We ran HSE06 on the (100) facet of PdGeBi (space group C2/m, no. 12) (t_film = 13.1 Å) and found that its E_vac − E_F is 4.20 eV.

When a slab model of the (10-10) surface of Sr6RhSb2 (~8 Å thick, indexed on the ordered crystal's axes, outermost Sr replaced by Na) is calculated with HISS+SOC (remark: doubtful), the E_vac − E_F is 2.42 eV.

When the (100) surface of ScAu8Ga2 (space group P-1) (9.9 Å film) is calculated with HSE06, the E_vac − E_F is 4.72 eV.

When the (010) facet of Mg4La2PtCu (space group Amm2, no. 38) (t_film = 8.7 Å) is calculated with PBEsol, the E_vac − E_F is 3.29 eV.

We ran HSE06 on the (010) facet of FeNi5 (space group Cmmm, no. 65) (t_film = 20.8 Å) (remark: doubtful) and found that its E_vac − E_F is 4.21 eV.

When the (11-20) facet of MgNi2In4 (space group R-3m, no. 166) (t_film = 10.7 Å) is calculated with PBEsol, the E_vac − E_F is 4.23 eV.

When the (100) surface of CaRh2GaSi (space group I4mm) (8.2 Å film) is calculated with r2SCAN, the E_vac − E_F is 4.14 eV.

We ran HSE06 on the (10-10) facet of LuPdAl (space group P-62m, no. 189) (t_film = 18.6 Å) and found that its E_vac − E_F is 3.30 eV.

When the (100) facet of CaHf2Ir2 (space group I4/mmm, no. 139) (t_film = 8.8 Å) is calculated with EV93, the E_vac − E_F is 3.02 eV.

When the (100) facet of Hf2Zr3Rh3 (space group Immm, no. 71) (t_film = 5.1 Å) is calculated with HSE06, the E_vac − E_F is 3.81 eV.

When the (100) surface of MgLaPd2Zn (space group I-4m2) (4.0 Å film) is calculated with r²SCAN+SOC, the E_vac − E_F is 3.55 eV.

We ran optB88-vdW on the (110) facet of TiHfCN (space group P4/mmm, no. 123) (t_film = 4.4 Å) and found that its E_vac − E_F is 3.09 eV.

We ran rVV10 on an atomically thin sheet of TaNiTe2 (space group Pmna, no. 53) (2 layers thick) and found that its E_vac − E_F is 4.38 eV.

We ran r²SCAN+SOC on the (10-11) surface of Pd2AuSn4 (space group R-3m) (7.5 Å film) and found that its E_vac − E_F is 4.36 eV.

We ran r2SCAN on the (001) facet of ScGe (space group Pnma, no. 62) (t_film = 10.8 Å) and found that its E_vac − E_F is 3.77 eV.

When the (001) facet of Ca5Pt2 (space group C2/c, no. 15) (t_film = 11.2 Å) is calculated with r²SCAN+SOC, the E_vac − E_F is 2.89 eV.

When the (100) facet of ScTiN (space group Pnma, no. 62) (t_film = 10.6 Å) is calculated with r²SCAN+D3(BJ) (remark: doubtful: the cells may differ in a second way, such as a distortion that only some of them made, so their differences needn't come from the stated change), the E_vac − E_F is 3.35 eV.

When the (100) surface of Ru2O5 (space group C2/m) (7.7 Å film) is calculated with HSE06, the E_vac − E_F is 5.95 eV.

When the (10-10) facet of IrCu3 (space group P6_3/mmc, no. 194) (t_film = 13.4 Å) is calculated with HISS, the E_vac − E_F is 5.12 eV.

We ran PBEsol on the (010) facet of Hf5C4N (space group Immm, no. 71) (t_film = 6.9 Å) (remark: doubtful) and found that its E_vac − E_F is 3.47 eV.

When the (010) facet of RuB (space group Immm, no. 71) (t_film = 12.3 Å) is calculated with PBEsol, the E_vac − E_F is 5.57 eV.

When the (101) facet of Zr2TiGa2 (space group P4/mbm, no. 127) (t_film = 8.3 Å) is calculated with HSE06 (remark: doubtful), the E_vac − E_F is 3.62 eV.

We ran HSE06 on the (110) facet of MgHfPtPd (space group F-43m, no. 216) (t_film = 6.8 Å) and found that its E_vac − E_F is 4.11 eV.

When the (110) facet of MnRh2Ga (space group Fm-3m, no. 225) (t_film = 4.2 Å) is calculated with HISS, the E_vac − E_F is 4.60 eV.

When the (100) surface of Sr2NiO3Cl (space group P4/nmm) (7.6 Å film) is calculated with LDA, the E_vac − E_F is 4.68 eV.

When the (100) facet of Sr2SnSb2 (space group P4/mbm, no. 127) (t_film = 12.3 Å) is calculated with PBEsol (remark: doubtful), the E_vac − E_F is 2.98 eV.

We ran HSE06 on the (100) facet of SrZn2GeSi (space group I4mm, no. 107) (t_film = 8.7 Å) and found that its E_vac − E_F is 3.28 eV.

We ran r2SCAN on the (010) facet of ScZr5Rh6 (space group Cmmm, no. 65) (t_film = 13.8 Å) and found that its E_vac − E_F is 3.95 eV.

When the (11-20) surface of Sc2PBi (space group P63/mmc) (9.4 Å film) is calculated with HSE06, the E_vac − E_F is 4.14 eV.

When the (110) facet of Mg5La4Y (space group P4/mmm, no. 123) (t_film = 11.0 Å) is calculated with BLYP, the E_vac − E_F is 2.00 eV.

When the (001) facet of LiUN2 (space group I4_1/amd, no. 141) (t_film = 8.3 Å) is calculated with PBEsol+D3(BJ), the E_vac − E_F is 1.97 eV.

When the (010) facet of TaVWSi6 (space group Fmm2, no. 42) (t_film = 15.8 Å) is calculated with HSE06, the E_vac − E_F is 4.26 eV.